Ca₃Fe₄V₆O₂₄ in P1̄ | r2SCAN | formation energy E_f of the most favorable swap defect between two different elements 0.05 eV
Sc2Co3Ir in P63/mmc | r2SCAN | max. atomic moment 1.61 Bohr magnetons | saturation magnetic polarisation Js 0.00 T | absolute spin polarisation at the Fermi level 0.00 % | energetic preference for ferromagnetism over the lowest-lying alternative ordering -14 meV per magnetic atom
Gd₃MgO in Pm3̄m, (1 0 0) slab | r2SCAN | adsorption energy of the undissociated H₂ molecule with the r²SCAN meta-GGA -0.20 eV
Cu₇Zn₄Ge in P1̄ | r²SCAN+rVV10 | E_f -0.05 eV atom⁻¹
CoHg₈As₇P₈ in P1 | HSE06 | calculated E_gap 0.30 eV
MgAl₂GeN₄ in I4̄2m, Fe interstitial | the study of a defect (r²SCAN, against HSE06's band edges) | ΔHf of the defect at EF = E_VBM + Eg/2 in its most favorable growth limit 5.16 eV | ΔEf of the interstitial (EF at mid-gap, μ of the pure element) 5.07 eV
HfB₁₂ in Fm3̄m | r2SCAN | net magnetic moment μ 0.00 μB/atom
LuNiIr in Imma | r2SCAN | elastic shear modulus 73 GPa | Young modulus 195 GPa
Tm₄SnSe₃ in I4/mmm | r2SCAN (remark: 4f moments left out) | net magnetic moment μ 0.00 μB/atom
CaPbTe₂ in R3̄m, neutral missing Pb atom, Pb-rich growth conditions | r²SCAN+rVV10 | energy of formation 2.19 eV
GeAs4Se8 in F-43m, (210) surface | r²SCAN+rVV10 | specific surface energy 0.28 J/m²
Hf2N in P42/mnm | r2SCAN | equilibrium crystal shape (ECS) elongation 1.04 | particle flatness (Wulff model) 1 | fractional area of the dominant set of symmetry-equivalent faces on the Wulff polyhedron 49 % | area-averaged γ of the equilibrium crystal shape (ECS) 2.22 J/m² | 5 nm particle formation energy -1.078 eV atom⁻¹ | sphericity (Wulff construction) 0.94